{"formula": "Ca3La3AlGa2Si3", "sg": "C2", "xc": "WC", "remark": "doubtful: it includes the strain energy of another functional's geometry", "enthalpy of mixing ΔH_mix from the Amm2 end members CaLaGaSi and CaLaAlSi [meV/atom]": 0.924}